{"compound": "otherwise clean GaP(110)", "system": "reaction CH3* → CH3(g) (desorption of a radical) at a surface Ga atom, a neighbouring P bears nothing, 1.25 nm² cell", "method": "HSE06-D3(BJ)//r²SCAN+rVV10", "remark": "not checked against measurements", "energy cost of desorption [eV]": 1.33}
{"compound": "Si–O scission in Si(OH)F₂-OH by HF₂⁻(aq)", "system": "plus 3 explicit H2O, etchant conc. 1 M, proceeding associatively", "method": "ωB97M-V/C-PCM//B3LYP-D4", "remark": "this method missed its lab check", "Gibbs free energy of activation ΔG‡ at 25 °C for the greatest climb from the reactants or any previously reached minimum [kJ mol⁻¹]": 28.1, "log10(k_Eyring/s⁻¹) per bond at 25 °C with 1 mol/L etchant": 7.9}
{"compound": "the reaction Al(C2H5)2(EtCp)* → Al(C2H5)(EtCp)* + C2H5* on Al-terminated NiAl(100)", "method": "harmonic transition-state theory on optB88-vdW//rev-vdW-DF2", "remark": "the same calculation in rev-vdW-DF2 missed its lab check on barriers; an adsorbate's ring lies on the surface, and has nearly left its metal", "200 °C forward rate constant, log10(k/s⁻¹)": 7.5, "300 °C forward rate constant, log10(k/s⁻¹)": 8.5, "400 °C forward rate constant, log10(k/s⁻¹)": 9.2, "log₁₀(k_−1/s⁻¹), reverse step, per site with θ = 1 for each reacting adsorbate, T = 300 °C": 4.3}
{"compound": "gaseous W(CO)5(py)⁻", "system": "doublet, anion of: pentacarbonyl(pyridine)tungsten", "method": "ωB97X-D3(BJ)", "W partial atomic charge (Hirshfeld) [e]": 0.06, "least positive net Hirshfeld charge on one coordinated CO [e]": -0.23, "most positive Hirshfeld charge on a single CO ligand [e]": -0.07, "Hirshfeld charge on the coordinated pyridine [e]": -0.54, "Hirshfeld spin density on W": 0.00, "lowest net spin Nα − Nβ on one CO ligand (Hirshfeld partitioning)": 0.01}
{"compound": "Ta", "space_group": "Im3̄m, no. 229", "system": "Ga_Ta at the 1/2⟨111⟩ edge dislocation, b = 1/2⟨111⟩, line direction ⟨112⟩, slip plane (110), defect spacing of 8.0 Å along the line", "method": "RPBE on PBEsol geometries", "remark": "the same calculation in r2SCAN missed its lab check", "binding energy to the dislocation (positive = attractive) [eV]": 0.58}
{"compound": "amorphous In-Ga-Zn-O (In:Ga:Zn = 2:1:3)", "system": "O atom (bonded to 4 In at 2.14 to 2.48 Å), pristine structure from quench run 5", "method": "r²SCAN with semicore states", "remark": "such values missed their lab check; a learned potential made the glass", "electric quadrupole coupling constant C_Q of the O-17 nucleus [MHz]": -3.41}
{"compound": "amorphous indium-zinc oxide (5:1 In:Zn)", "system": "In atom (bonded to 5 O and 1 H; to 5 O without the defect; 2.26 Å from the defect) at interstitial H (charge -1; as H on metal; nearest metals Zn at 1.7 Å, In at 1.9 Å, In at 2.3 Å, In at 3.1 Å and In at 3.4 Å)", "method": "HSE06 on r²SCAN geometries", "remark": "such values missed their lab check, which had only other elements; a learned potential made the glass; usually not the lowest form at this charge", "¹¹⁵In quadrupole coupling C_Q (eQV_zz/h) [MHz]": 202}
{"compound": "gas-phase dissociation Ga(SiMe3)Cl2 → Ga(SiMe3)Cl + Cl", "method": "CCSD(T)//ωB97X-D3(BJ)", "remark": "not checked against measurements", "BDE(0 K) [eV]": 4.35}